MN15-L predicts that Ga2B3P5 (Cm, #8) has an absorption edge at α = 10 μm⁻¹ of 3.474 eV, a reflectivity R(λ = 589 nm) of 28.30 %, a real refractive index (589 nm) of 3.273, an absorption index k at 589 nm of 0.018, a real refractive index (193 nm) of 2.672 and an absorption index k at 193 nm of 3.408.
PBEsol gives SrInGaS4 (I222, #23) an absorption edge at α = 10 μm⁻¹ of 3.097 eV, a reflectivity R(λ = 589 nm) of 22.04 %, a real refractive index (589 nm) of 2.770, an absorption index k at 589 nm of 0.000, a real refractive index (193 nm) of 2.123 and an absorption index k at 193 nm of 2.190.